Simulation summary

## FrNa2Bi in Pmmn
PET-MAD-S 1.6 (machine-learned potential) results
formation energy: -0.46 eV/atom

## ZrPtZn2 in F-43m
DFT (LDA) results
remark: doubtful: it includes the strain energy of another functional's geometry
formation energy: -0.65 eV/atom

## Sr2O5I in C2
DFT-PBEsol results
formation energy: -1.83 eV/atom

## HgInPSe in R3m
DFT-HSE06 results
formation energy: -0.34 eV/atom

## Ru4Al3Ge3 in Cmmm
SCAN results
remark: doubtful: it includes the strain energy of another functional's geometry
formation energy: -0.50 eV/atom

## CuGeAsSe in R3m
DFT-PBEsol results
formation energy: -0.13 eV/atom

## KOsOBr4 in C2/m
r2SCAN+rVV10 results
formation energy: -1.10 eV/atom

## AuCu4 in I4/mmm
r2SCAN+D4 results
remark: doubtful: it includes the strain energy of another functional's geometry
formation energy: 0.01 eV/atom

## NbVCrCo in I4/mmm
r2SCAN+rVV10 results
remark: doubtful
formation energy: -0.01 eV/atom

## ScPtNiSn in F-43m
DFT-HSE06 results
remark: doubtful: it includes the strain energy of another functional's geometry
formation energy: -0.87 eV/atom

## BaAgAuF12 in Pmm2
PET-MAD-S 1.6+D3(BJ) (machine-learned potential) results
formation energy: -1.59 eV/atom

## ZrNiAuAl in P-3m1
DFT-PBEsol results
formation energy: -0.64 eV/atom

## SnPb4Se5S in C2/m
PET-MAD-S 1.6 (machine-learned potential) results
formation energy: -0.51 eV/atom

## Sr3Mg2Au3Sn in Amm2
PET-OMAD-S (machine-learned potential) results
formation energy: -0.63 eV/atom

## Cr2Te2BrI in Pmm2, sheet, 1 layer
r2SCAN+D3(BJ) results
formation energy: -0.69 eV/atom

## yttrium disulfide in C2/m
DFT-r2SCAN results
formation energy: -2.04 eV/atom

## MgZn2HgTe4 in I-4
MACE-MPA-0+D3(BJ) (machine-learned potential) results
formation energy: -0.40 eV/atom

## Y5Bi4S in I4/m
DFT-r2SCAN results
formation energy: -1.32 eV/atom

## GdScGe in I4/mmm
PET-OMat-S (machine-learned potential) results
formation energy: -0.73 eV/atom

## TaNiSi in P-62m
DFT-PBEsol results
formation energy: -0.66 eV/atom

## Mg4ZnSTe3Se in P1
SevenNet-l3i5 (machine-learned potential) results
formation energy: -0.93 eV/atom

## wolframite-type scandium tantalate in P2/c
MS1 results
formation energy: -3.31 eV/atom

## LaC8 in P6/mmm
DFT (LDA) results
remark: doubtful: it includes the strain energy of another functional's geometry
formation energy: -0.10 eV/atom

## caesium trifluoromethoxide in P2_1/c
DFT-HSE06 results
formation energy: -2.11 eV/atom

## Ba2LaRuS6 in Fm-3m
SOGGA results
remark: not the ground state; doubtful: it includes the strain energy of another functional's geometry
formation energy: -1.28 eV/atom

## AgNCO in P2_1/m
SevenNet-l3i5+D3(BJ) (machine-learned potential) results
formation energy: -0.26 eV/atom
experimental value: formation enthalpy -88.3 kJ/mol (298.15 K)

## HfZrZn2Ga4 in I4/mmm
r2SCAN-L results
formation energy: -0.42 eV/atom

## FeNbGe2 in P4/nmm
DFT-r2SCAN results
formation energy: -0.28 eV/atom

## Bi3AsS6 in Cmc2_1
DFT (LDA) results
remark: doubtful: it includes the strain energy of another functional's geometry
formation energy: -0.31 eV/atom

## CaPdAs2 in Cmcm
DFT-r2SCAN results
formation energy: -0.80 eV/atom

## Ti3W2Zn in P4/mmm
rev-vdW-DF2 results
remark: doubtful: it includes the strain energy of another functional's geometry
formation energy: -0.06 eV/atom

## Al5Se8 in F-43m
DFT-PBEsol results
formation energy: -0.76 eV/atom